Q: What does DFT-LDA give for monoclinic ordered PdGeSe0.5S0.5 [P21] (remark: doubtful: it includes the strain energy of another functional's geometry)?
A: The mixing energy relative to PdGeS and PdGeSe in the Pca21 structure is 12.20 meV per atom.

Q: What does HSE06 hybrid DFT give for Pd4Ge4SeS3 [P1] (remark: doubtful: it includes the strain energy of another functional's geometry)?
A: The mixing energy relative to PdGeS and PdGeSe in the Pca21 structure is 7.295 meV per atom.